monoclinic GeSi₃C₃Sn [Pm], at a pressure of 7.5 GPa
functional: LDA
density of states within about 0.2 eV of the Fermi level: 0.109 states/eV per atom

InGa3N3As [P3m1]
functional: GFN1-xTB (tight binding)
bulk modulus: 78 GPa

rhombohedral scandium nickel tin telluride Sc₂Ni₂SnTe [R3m], at a pressure of 9 GPa
functional: LDA
computed band gap: 0.23 eV

Mn2AuZn [P4/mmm]
functional: SevenNet-0 (machine-learned potential)
remark: not the ground state; without LO-TO splitting
highest zone-center phonon frequency: 200 cm-1

cubic NaBaLaTeO₆ [F-43m]
functional: PBE
remark: doubtful
hole mass (harmonic mean over directions): 1.461 m_e

cubic ordered Sc₀.₇₅In₀.₂₅N [P-43m], biaxially strained by +1% in the (111) plane, cell otherwise fixed
functional: PBE
mean electron effective mass: 0.31 m_e

cubic strontium boride [Pm-3m], uniaxially strained by -0.8% along [110]
functional: vdW-DF-C09
volume: 10.6 Å³/atom

monoclinic sodium zinc oxide Na₂Zn₂O₃ [P2₁/c], biaxially strained by -3.6% in the (100) plane, cell otherwise fixed
functional: PBEsol
computed smallest direct gap: 1.216 eV

rhombohedral Ti₃V₂CN₄ [R-3m], uniaxially strained by -1.2% along [11-20]
functional: MACE-MPA-0 (machine-learned potential)
energy relative to the unstrained cell: 1.226 meV/atom
uniaxial stress, positive in tension: -3.527 GPa

cubic MgAu₃ intermetallic [Pm-3m]
functional: WC
density of states within about 0.2 eV of the Fermi level: 0.324 states/eV per atom

monoclinic tantalum niobium oxide TaNbO₅ [Pm]
functional: HSE06+D3(BJ)
computed band gap: 3.15 eV

trigonal ordered Ga₀.₅Sc₀.₅N [P3m1]
functional: PBE
formation energy: -1.06 eV/atom

α-GeSe [Pnma]
functional: rSCAN
mean electron effective mass: 0.25 m_e

cubic SiC₇ [P-43m], biaxially strained by +2% in the (001) plane, cell otherwise fixed
functional: Tersoff (force field)
energy relative to the unstrained cell: 14.29 meV/atom
mean in-plane stress, positive in tension: 16.31 GPa

zincblende cadmium(II) telluride [F-43m], uniaxial ε_[111] = -4.5%, ε_⊥ = 0
functional: PBEsol
computed band gap: 0.48 eV
experiment: unstrained CdTe (F-43m): band gap = 1.44 eV (298 K)

tetragonal lead hafnium tin oxide Pb₂HfSnO₆ [P4/m]
functional: HSE06@PBE
computed band gap: 3.45 eV

Al2SeS, sheet, +1.5% biaxial strain in its plane
functional: revPBE
ionization energy: 5.65 eV

monoclinic hafnium(IV) silicate [P2], [001], [010] shear strain component = +1.5%
functional: PBEsol
mean electron effective mass: 0.59 m_e

zincblende zinc monoxide, -0.5% equibiaxial strain in (111)
functional: PBE
remark: doubtful
computed band gap: 0.71 eV
experiment: unstrained ZnO (zinc blende, F-43m): band gap = 3.27 eV

tetragonal ordered Ba₀.₅Sr₀.₅O [P4/mmm]
functional: PBEsol
volume: 19.2 Å³/atom

monoclinic Ga₆P₂AsSb₃ [Pm]
functional: PET-MAD-S 1.6 (machine-learned potential)
remark: without LO-TO splitting
highest zone-center phonon frequency: 335 cm-1

cubic CaIn intermetallic [Pm-3m]
functional: PBEsol
volume: 27.4 Å³/atom

orthorhombic PdAuSn₈ intermetallic [C222]
functional: RPBE
remark: doubtful
density of states within about 0.2 eV of the Fermi level: 0.433 states/eV per atom

tetragonal PtZnAl₄ intermetallic [I422], uniaxially strained by +1.6% along [001]
functional: r²SCAN
density of states within about 0.2 eV of the Fermi level: 0.336 states/eV per atom